Computed values

The reaction MoO2Cl2 → MoO2Cl* + Cl* on Ru(0001) with 1 ML of H in fcc hollow sites (1.01 nm² cell) was studied in r²SCAN+rVV10, where its d$_{TS}$(Mo–Cl) of the bond cleaved in the reaction equals 3.35 Å, its lower bound on the imaginary frequency along the reaction coordinate at the transition state equals 126 cm^-1 and its zero-point energy difference between the transition state and the separated reactants equals -0.01 eV.

The reaction MoCl5 → MoCl4* + Cl* (dissociative adsorption) on bare Cu(110) (1.08 nm² cell) was studied in r²SCAN+rVV10, where its d(Mo–Cl) at the TS (bond cleaved) equals 4.21 Å and its ν$_i$(TS), lower bound equals 28 cm^-1.

Within r²SCAN+rVV10, the reaction MoO2Cl2 → MoO2Cl* + Cl* (dissociative adsorption) on bare TiN(100) (1.16 nm² cell) is found to have a d(Mo–Cl) at the TS (bond cleaved) of 3.94 Å and a ν$_i$(TS), lower bound of 67 cm^-1.